Calculated properties

DFT (PBEsol) predicts that U<sub>2</sub>Ir<sub>2</sub>In (space group No. 127) has a total magnetic moment per atom of 0.2 Bohr magnetons per atom.
r2SCAN meta-GGA predicts that the (11-20) surface plane of Mn<sub>3</sub>N (space group No. 187) (6.4 Å thick film) (remark: doubtful) has a total magnetic moment per atom of 1.9 Bohr magnetons per atom.